LaBiO2Cl2 (space group P2_1/m); r2SCANh; calculated E_g^dir 5.08 eV; formation energy with respect to competing phases -16 meV per atom
Cd2Mn5Fe2S10 (space group P1); r2SCAN+rVV10; calculated E_g^dir 1.03 eV
Y2H5Cl (space group P3m1); r2SCAN+D4; calculated E_g^dir 1.92 eV
AgZnF5 (space group P-1); HSE06; calculated E_g^dir 2.42 eV
BiOF (bismuth oxide fluoride) (space group I4_122); HSE06; calculated E_g^dir 4.75 eV; mass per unit volume 3.65 g cm⁻³; formation energy with respect to competing phases 186 meV per atom [experiment: BiOF (E0_1 type, P4/nmm): density 9.1 g/cm³; BiOF (P4/nmm): band gap 3.4 eV]
RaBaFe2O5 (space group Immm); HSE06; calculated E_g^dir 2.17 eV
LiDySe2 (space group R-3m); HSE06 (remark: 4f levels left out); calculated E_g^dir 3.54 eV
Rb2SiOSe2 (space group C2/m); HSEsol; calculated E_g^dir 3.82 eV; mass per unit volume 3.43 g cm⁻³; formation energy with respect to competing phases 59 meV per atom
Ba3Sc4O9 (space group R-3m); HSE06; calculated E_g^dir 5.24 eV
Ba3Hf2ZrO9 (space group P6_3/mmc); HSE06; calculated E_g^dir 4.94 eV; calculated band gap with SOC 4.93 eV; mass per unit volume 7.30 g cm⁻³; formation energy with respect to competing phases 62 meV per atom
Cs5CuBi2 (space group R-3m); HSE06; calculated E_g^dir 1.34 eV
double perovskite Ba2LuSbO6; r2SCANh; calculated E_g^dir 5.43 eV; calculated band gap with SOC 5.43 eV; mass per unit volume 7.62 g cm⁻³; formation energy with respect to competing phases -122 meV per atom
MnP2O7 (space group P2_1); r2SCAN+rVV10; calculated E_g^dir 2.20 eV
Cs3AgSi5 (space group Imm2); HSE06; calculated E_g^dir 1.39 eV
Rb3As2Br9 (space group P-3m1); HSE06; calculated E_g^dir 2.45 eV
BeCO3 (beryllium carbonate) (space group Ama2); PBE0; calculated E_g^dir 8.98 eV; mass per unit volume 2.25 g cm⁻³; formation energy with respect to competing phases -62 meV per atom